First-principles data

tetragonal RbCs₄Cl₃Br₂ (P4/mmm, No. 123) / GGA-PBE / computed band gap: 4.39 eV
hexagonal InAlO₃ (indium aluminum oxide) (P6₃/mmc, No. 194) / HSE06@PBE / computed band gap: 4.01 eV
trigonal Al₃PAs₂ (P3m1, No. 156) / GW (G₀W₀@LDA) / computed band gap: 1.78 eV
lead(II) sulfide, isolated sheet / GGA-PBE / computed band gap: 1.64 eV